Calculated properties

r²SCAN run on Pd9Hg2Pb in I4mm finished: ΔE_f = -0.2 eV per atom
r2SCAN+rVV10 run on CaYAlO4 in I4mm finished: ΔE_f = -3.6 eV per atom
r²SCAN run on Ni1 Pd1 Si2 in Pmc21 finished: ΔE_f = -0.5 eV per atom
PBEsol run on B2 Na1 P2 in Pmm2 finished: ΔE_f = -0.1 eV per atom
r²SCAN run on Ac1 H2 Pt1 in P-6m2 finished: ΔE_f = -0.6 eV per atom
r²SCAN run on Hg1 Ni3 S2 Sn1 in R-3m finished: ΔE_f = -0.4 eV per atom
rev-vdW-DF2 run on Be1 Br1 I1 in P3m1 finished: ΔE_f = -0.5 eV per atom
r²SCAN run on Fe1 Ni1 P4 in Pc finished: ΔE_f = -0.4 eV per atom
r²SCAN run on Al1 Ba4 Si3 in Amm2 finished: ΔE_f = -0.5 eV per atom
r²SCAN run on CoAlSi in F-43m finished: ΔE_f = -0.3 eV per atom
r²SCAN run on Ca2Pt2Cd in Immm finished: ΔE_f = -0.9 eV per atom
r²SCAN run on rutile-type ZrO2 in P42/mnm finished: ΔE_f = -3.7 eV per atom; vs measured: ZrO2 (baddeleyite, P21/c): formation enthalpy -1100.6 kJ/mol
PBEsol run on Ca1 H6 Tc1 Zr1 in F-43m finished: ΔE_f = -0.5 eV per atom
r2SCAN+rVV10 run on Br4 O12 Pb6 Te4 in C2/m finished: ΔE_f = -1.3 eV per atom
r2SCANh run on Au3 K1 S2 in P-3m1 finished: ΔE_f = -0.5 eV per atom
r2SCAN+rVV10 run on Ag1 Cl3 S3 Zr2 in P31m finished: ΔE_f = -1.6 eV per atom
r²SCAN run on Heusler Ru2NbGa in Fm-3m finished: ΔE_f = -0.6 eV per atom
r²SCAN run on CsPd2As2 in P4/mmm finished: ΔE_f = -0.4 eV per atom
r2SCAN+rVV10 run on Ba2 Pb1 in I4/mmm finished: ΔE_f = -0.6 eV per atom; vs measured: Ba2 Pb1 (Pnma): formation enthalpy -201 kJ/mol
HSE06+D3 run on Na1 Rb1 Te1 in P4/nmm finished: ΔE_f = -1.2 eV per atom
PBEsol run on Zr3Re3SiP2 in P-62m finished: ΔE_f = -1.0 eV per atom
r2SCAN+rVV10 run on Ba1 Mg2 Pb1 Sn1 in P4/nmm finished: ΔE_f = -0.6 eV per atom
r²SCAN run on As1 Li1 V1 in Pnma finished: ΔE_f = -0.6 eV per atom
r²SCAN run on Ir2 Sc1 Y1 in Fm-3m finished: ΔE_f = -0.9 eV per atom